1. AgAsGa3PSe2 [P2, monoclinic], P2 atomic arrangement: PET-OMAD-S (machine-learned potential) volume 22.8 Å³/atom
2. Li2Ba2AsBi [Ama2]: vdW-DF-C09 calculated band gap 0.67 eV